## hexagonal Hf1 Mo1 N2 (space group No. 187), (112̄0) slab, slab thickness = 7.4 Å
r²SCAN results
density of states within about 0.2 eV of the Fermi level: 0.647 states/eV per atom

## MnPtSb (space group F-43m), (110) surface, 11.0 Å film
PBE results
density of states within about 0.2 eV of the Fermi level: 0.415 states/eV per atom
spin polarisation near the Fermi level: 38.59 %
largest spin moment on one atom: 3.907 μB

## VFeB2 (space group Amm2), (010) surface, 6.0 Å film
PBE results
density of states within about 0.2 eV of the Fermi level: 0.734 states/eV per atom
spin polarisation near the Fermi level: 2.88 %
largest spin moment on one atom: 1.882 μB

## NiSb2 (space group Pnnm), (001) surface, 5.8 Å film
r2SCAN+rVV10 results
density of states within about 0.2 eV of the Fermi level: 0.534 states/eV per atom

## Ta (space group Im-3m), (110) surface, 18.8 Å film
r²SCAN results
density of states within about 0.2 eV of the Fermi level: 1.272 states/eV per atom

## tetragonal Si1 V1 Zr1 (space group No. 129), (100) slab, slab thickness = 11.1 Å
PBE results
density of states within about 0.2 eV of the Fermi level: 0.752 states/eV per atom

## fluorite-type LuH₂ (space group No. 225)
PBE+D3 results
density of states within about 0.2 eV of the Fermi level: 0.194 states/eV per atom
mean Fermi velocity: 7.208 10⁵ m/s

## hcp K (space group No. 194), (0001) slab, slab thickness = 11.7 Å
PBE results
density of states within about 0.2 eV of the Fermi level: 0.808 states/eV per atom

## W2MoSi6 (space group C2/m), (100) surface, 7.8 Å film
RPBE results
density of states within about 0.2 eV of the Fermi level: 0.509 states/eV per atom

## In2SbBi (space group P4mm)
vdW-DF-cx results
density of states within about 0.2 eV of the Fermi level: 0.272 states/eV per atom
mean Fermi velocity: 6.440 10⁵ m/s

## 1T-NbSe₂ (space group No. 164), two-dimensional (2D) nanosheet, layer count 2
LDA results
density of states within about 0.2 eV of the Fermi level: 0.566 states/eV per atom

## N1 Nb1, (101̄0)-oriented film, about 10 Å thick, with tantalum in place of the outermost niobium
PBEsol results
density of states within about 0.2 eV of the Fermi level: 0.467 states/eV per atom